First-principles data

Within DFT (r2SCAN), Ag5Au2Bi in Immm is found to have an avg. Bader vol. (Ag) of 17.8 Å^3, an avg. Bader vol. (Au) of 20.3 Å^3 and an avg. Bader vol. (Bi) of 24.0 Å^3.
SrVTeO6 in P-31c was studied in DFT (r2SCAN), where its avg. Bader vol. (Sr) equals 17.8 Å^3, its avg. Bader vol. (V) equals 6.9 Å^3, its avg. Bader vol. (Te) equals 8.7 Å^3 and its avg. Bader vol. (O) equals 15.0 Å^3.
PbGaF5 in I4/m was studied in DFT (r2SCAN), where its avg. Bader vol. (Pb) equals 21.2 Å^3, its avg. Bader vol. (Ga) equals 6.4 Å^3 and its avg. Bader vol. (F) equals 13.9 Å^3.
Zr4AlC2 in Cmcm was studied in DFT (r2SCAN), where its avg. Bader vol. (Zr) equals 15.2 Å^3, its avg. Bader vol. (Al) equals 25.4 Å^3 and its avg. Bader vol. (C) equals 15.6 Å^3.
Within DFT (r2SCAN), Ba2NiZn4 in I4/mmm is found to have an avg. Bader vol. (Ba) of 31.7 Å^3, an avg. Bader vol. (Ni) of 16.8 Å^3 and an avg. Bader vol. (Zn) of 27.2 Å^3.
Within DFT (r2SCAN), Sc2MgPd4Ga in R-3m is found to have an avg. Bader vol. (Sc) of 10.2 Å^3, an avg. Bader vol. (Mg) of 5.7 Å^3, an avg. Bader vol. (Pd) of 22.5 Å^3 and an avg. Bader vol. (Ga) of 14.8 Å^3.
FrHBr2 in C2/c was studied in r²SCAN+rVV10, where its avg. Bader vol. (Fr) equals 44.3 Å^3, its avg. Bader vol. (H) equals 3.8 Å^3 and its avg. Bader vol. (Br) equals 43.8 Å^3.
MgMo4Ir5 in P4/mmm was studied in DFT (r2SCAN), where its avg. Bader vol. (Mg) equals 5.0 Å^3, its avg. Bader vol. (Mo) equals 12.5 Å^3 and its avg. Bader vol. (Ir) equals 18.6 Å^3.
CuCm2O4 in I4/mmm was studied in r²SCAN+U, where its avg. Bader vol. (Cu) equals 11.7 Å^3, its ⟨V_Bader⟩(Cm) equals 16.5 Å^3 and its avg. Bader vol. (O) equals 12.2 Å^3.
Within r²SCAN+rVV10, NaHoCl4 in P2/c is found to have an avg. Bader vol. (Na) of 9.1 Å^3, an avg. Bader vol. (Ho) of 14.8 Å^3 and an avg. Bader vol. (Cl) of 33.3 Å^3.
Mg3In2Sn in P4/mmm was studied in DFT (r2SCAN), where its avg. Bader vol. (Mg) equals 8.1 Å^3, its avg. Bader vol. (In) equals 37.5 Å^3 and its avg. Bader vol. (Sn) equals 38.1 Å^3.
Sc6Co2Ge in Immm was studied in DFT (r2SCAN), where its avg. Bader vol. (Sc) equals 14.0 Å^3, its avg. Bader vol. (Co) equals 25.3 Å^3 and its avg. Bader vol. (Ge) equals 34.8 Å^3.
Within DFT (r2SCAN), Ag2ZnSiO4 in Pc is found to have an avg. Bader vol. (Ag) of 18.7 Å^3, an avg. Bader vol. (Zn) of 10.1 Å^3, an avg. Bader vol. (Si) of 2.8 Å^3 and an avg. Bader vol. (O) of 13.4 Å^3.
TiPd2Zn2In in P-3m1 was studied in DFT (r2SCAN), where its avg. Bader vol. (Ti) equals 10.9 Å^3, its avg. Bader vol. (Pd) equals 19.6 Å^3, its avg. Bader vol. (Zn) equals 13.4 Å^3 and its avg. Bader vol. (In) equals 18.1 Å^3.
Within DFT (r2SCAN), SrCaZnGe in F-43m is found to have an avg. Bader vol. (Sr) of 19.8 Å^3, an avg. Bader vol. (Ca) of 15.6 Å^3, an avg. Bader vol. (Zn) of 29.5 Å^3 and an avg. Bader vol. (Ge) of 39.7 Å^3.
Within r²SCAN+rVV10, ordered Mg0.8Zn0.2Se in R3m is found to have an avg. Bader vol. (Mg) of 6.7 Å^3, an avg. Bader vol. (Zn) of 15.3 Å^3 and an avg. Bader vol. (Se) of 42.1 Å^3.